compound; system; theory; remark; energy of the transition state relative to the neutral passivated site alone and an electron at the conduction edge of Si [eV]
a Si dangling bond (backed by three Si) near the interface of HfO2 on Si(001); 0.7 Å into the Si from interface 2, the lower (001) face of Si against HfO2, total charge -1, reaction: Si-H → bare Si + H in a nearby bond; DFT-HSE06; "one path at one site in one model; this method missed its lab check"; 1.84